DFT results

compound, space group, method, calculated bandgap [eV]
Ga2SSe2, I41md, B3LYP, 3.09